{"compound": "reaction HI* → H* + I* on Si-terminated MnP-type RhSi(011) (axes b < a < c) precovered with 8.8 I per nm²", "system": "surface cell area 1.58 nm²", "method": "rev-vdW-DF2", "remark": "this method missed its lab check on clean surfaces' barriers; the barrier may be too high, as the path starts above the reactants' lowest state; the barrier may be too low, as DFT didn't follow the whole path", "activation barrier from the adsorbed reactant [eV]": 1.01, "energy of the transition state relative to the gas-phase reactant [eV]": 0.69}
{"compound": "decomposition of surface-bound N2O to surface-bound NO and N on Ru(0001) with 2.9 coadsorbed PF3 per nm²", "system": "surface cell area 1.02 nm²", "method": "optB88-vdW//rev-vdW-DF2", "remark": "the same calculation in rev-vdW-DF2 missed its lab check on clean surfaces' barriers", "activation barrier from the adsorbed reactant [eV]": 0.10, "reverse activation barrier from the separately adsorbed products [eV]": 2.21, "energy of the transition state relative to the gas-phase reactant [eV]": -1.07, "energy of the transition state less that on the clean surface, both relative to the gas [eV]": 0.08}